Calculated properties

At the PBEsol level, Na2SnS2Te [Imm2] (on the lattice of Ag2SnS2Te) shows a conduction-band effective mass of 0.24 m₀.

At the r2SCAN level, Cs2PbF2I4 [I4/mmm, no. 139] shows a conduction-band effective mass of 0.44 m₀.

According to HSE06, Ag3AsS4 [Pmn21] (+2.25% shear strain between [100] and [010]) has a conduction-band effective mass of 0.21 m₀.

According to r2SCAN, ScAl3C3 [P63/mmc] (remark: doubtful: the gap is so narrow that the bands may be inverted) has a conduction-band effective mass of 0.38 m₀.

According to r2SCAN, TiSiC2 [R3m, no. 160] (R3m-ordered, unlike-pair fraction 38%) (remark: doubtful) has a conduction-band effective mass of 0.96 m₀.

According to LDA+U, C14H26PdO6 [P-1, no. 2] (remark: doubtful) has a conduction-band effective mass of 5.13 m₀.

At the r2SCAN level, Ba2BiCl [R-3m, no. 166] shows a conduction-band effective mass of 0.43 m₀.

At the r2SCAN level, NaCu2VTe4 [P-42m, no. 111] shows a conduction-band effective mass of 2.01 m₀.

At the HLE16 level, C2H8CdN2O4Te2 [P21/c, no. 14] (P = 8 GPa) shows a conduction-band effective mass of 1.20 m₀.

At the PBEsol level, AuInGeSe2S2 [C2] (+0.8% uniaxial strain along [100]) shows a conduction-band effective mass of 0.10 m₀.

According to PBEsol, Li2MgZrSeS3 [Pm, no. 6] has a conduction-band effective mass of 0.36 m₀.

According to r²SCAN+D3(BJ), C10H5ClF2As2OS [P-1] (remark: doubtful: this method may have relaxed the cell to another structure than the given one) has a conduction-band effective mass of 4.66 m₀.